DFT results

HSE06 predicts that a (1 0 0)-oriented surface of monoclinic Ba4Bi2S (C2/m) (film thickness 12.3 Å) has a theoretical energy gap of 0.54 eV.